According to r2SCAN meta-GGA, Al₅Fe₆Nb (P2/m) has a magnetization M of 0.00 μB per atom.
At the r2SCAN+DMFT at 600 K with a fixed double counting, paramagnetic level, CInMn₂ (P6₃/mmc) (double counting: fixed, bands: r2scan, kelvin: 600) shows a PM-state E_gap (DMFT) of 0.0 eV, a DMFT local moment m_loc on long timescales of 1.55 μ_B and an instantaneous local moment from dynamical mean-field theory of 2.45 μ_B.
According to an optimally tuned hybrid with spin-orbit coupling, OsSbTe (P2₁/c) has a calculated band-gap energy of 1.09 eV.
At the r2SCAN meta-GGA level, CoGeMn (P4/nmm) shows a crystallographic density Dx of 7.53 g/cm^3, a ΔE vs. competing phases of 45 meV/atom, a cohesive energy per atom of 4.14 eV per atom and a D(EF) of 0.47 per eV per atom.
According to r2SCAN meta-GGA, the (11-2) surface of Sr2FeRuO6 (C2/m) has a surface energy per unit area of 1.27 J/m².
According to DFT (PBEsol), CrMnN₂Ta₂ (P4mm) has an atomic volume of 10.8 A^3/atom.
At the r2SCAN meta-GGA level, Ge₃Ir₅Sr (Cmcm) shows an E_f of -0.36 eV per atom.
According to r2SCAN meta-GGA, Cu₂Eu₃Se₄ (C2/c) has a magnetization M of 2.33 μB per atom.